DFT results

cadmium diarsenide in I4_122, no. 98 was studied in HSEsol, where its volume equals 24 Å³/atom. Within r2SCAN, AlCo6Ge in P4/mmm, no. 123 is found to have a root-mean-square Fermi velocity of 6.32 10⁵ m/s, a plasma frequency along a of 6.01 eV, a plasma frequency along b of 6.01 eV and a plasma frequency along c of 5.65 eV. In experiments on MnNaTe2 (P3m1), the density is 4.068 g/cm³ (single crystal, X-ray density, single-crystal X-ray diffraction). MnNaTe2 in P-3m1, no. 164 was studied in r2SCAN, where its density equals 5.10 g/cm³, its cohesive energy equals 2.93 eV/atom and its states at Fermi level equals 0.544 per eV per atom. NiSr in P6_3/mmc, no. 194 was studied in r2SCAN+rVV10, where its volume equals 28 Å³/atom.